First-principles data

transition-state theory on rev-vdW-DF2//r2SCAN+rVV10 predicts that the reaction O-H* + SiMe2(nOct)(NMe2) → O-SiMe2(nOct)* + HNMe2 (SiMe2(nOct)(NMe2) = (dimethylamino)dimethyl(octyl)silane) on methyl-functionalized amorphous SiO2 (model of SiOCH) with 2.8 Si-CH3/nm² and 1.4 OH/nm² (2.90 nm² slab cell, gas phase at 10 Pa) (remark: this method missed its lab check on sticking probabilities; one patch of a glass that a learned potential made; the slab may have a lower form) has a log10(r_net / s⁻¹) per site at 150 °C, competing reactions neglected of -2.3, a log10(r_net / s⁻¹) per site at 250 °C, competing reactions neglected of -2.9, a log10(r_net / s⁻¹) per site at 350 °C, competing reactions neglected of -3.3 and a log10(r_net / s⁻¹) per site at 450 °C, competing reactions neglected of -3.5.